Simulation summary

Task: estimate the DD-r2SCANH result for silver tetracyanoborate (P-43m) (ε_[001] = +1.6%, uniaxial) (remark: doubtful: the step to a band edge, which was taken from another method's bands, may not hold here).
Answer: calculated smallest direct gap 8.664 eV

Task: estimate the DFT-HSE06 result for Ba2Mg6PbSi2 (Cm).
Answer: calculated band gap Eg 0.0 eV

Q: What does LAK give for Sn2BO3Br (P321)?
A: The calculated band gap Eg is 2.9 eV.

Q: What does DFT-PBEsol give for molybdenum (I4/mmm)?
A: The DOS near EF (about ±0.4 eV) is 0.962 states/eV per atom.